DFT results

PET-OMAD-S+D3(BJ) (machine-learned potential) predicts that Tl3Ga3Se4Te2 [Cm, monoclinic] has a ΔE_f of -0.23 eV per atom.

r²SCAN predicts that Cu_Si in Zr2Si [I4/mcm, tetragonal] (substituted fraction x = 1/8) has an a of 6.614 Å, a unit-cell parameter c of 5.321 Å, an average distance from the dopant site to its 10 nearest neighbors of 2.798 Å and a change in cell volume per atom of -0.037 %.

r²SCAN+SOC gives Cd_In in Hf6PdIn2 [P-62m, hexagonal] (substituted fraction x = 1/6) a D(E) averaged from about 0.4 eV below to about 0.4 eV above E_F of 0.895 states/eV per atom.

MACE-MPA-0 (machine-learned potential) gives a (1 0 0)-oriented Ga3Al2N2P3 surface [I-4m2, tetragonal] (film 3.6 angstroms in thickness) (remark: doubtful: the cells may differ in a second way, such as a distortion that only some of them made, so their differences needn't come from the stated change) an E_surf of 0.64 J/m2.

HSE06 gives Ba2ZnBi2 [Cmc21, orthorhombic] a theoretical energy gap of 0.34 eV.

PET-MAD-S 1.6 (machine-learned potential) predicts that Ag_Ga in MAX-phase Ta2GaC (substituted fraction x = 1/8) has a substitution energy of 1.35 eV.

LDA gives CaPb2Br6 [C2/m] (remark: doubtful: it includes the strain energy of another functional's geometry) a ΔE_f of -1.56 eV per atom.

PET-OMat-S (machine-learned potential) predicts that the (100) surface of CrFe2Rh [I4/mmm] (7.2 Å film) has an E_surf of 2.42 J/m2.